crystal & symmetry & functional & remark & result \\
\hline
Al$_{3}$RhRu$_{3}$Mo & Amm2 & DFT (PBEsol) & - & E$_{form}$ -0.60 eV/atom \\
Zn2Hg2SeTe3 & Pmm2 & HSE06 hybrid DFT & - & theoretical band gap 0.73 eV \\
VTlBr$_{6}$ & C2/m & HSE06 hybrid DFT & doubtful: it relaxed to a cell whose proportions differ from the given one's by over 8% & theoretical band gap 1.10 eV \\
CaSrNCl & P6$_{3}$mc & r²SCAN+D4 & - & lowest zone-centre optic mode frequency (negative when imaginary) 52.01 cm⁻¹; mean high-frequency relative permittivity 4.302; long-wavelength refractive index n$_{∞}$ averaged over polarisation directions 2.074; birefringence Δn (n$_{e}$ − n$_{o}$) -0.092 \\
RhLaAs & I4$_{1}$md & SCAN+rVV10 & - & E$_{form}$ -1.29 eV/atom \\
ordered In$_{0.75}$Ga$_{0.25}$N & Pm & r2SCAN meta-GGA & - & average volume per atom 14.5 Å3/atom \\
Sc2Hf2BiSb & I4mm & PET-OMat-S (machine-learned potential) & - & lowest zone-centre optic mode frequency (negative when imaginary) 68.78 cm⁻¹ \\
BiCaSe$_{3}$ & C2/m & HISS+SOC & - & average volume per atom 31.4 Å3/atom \\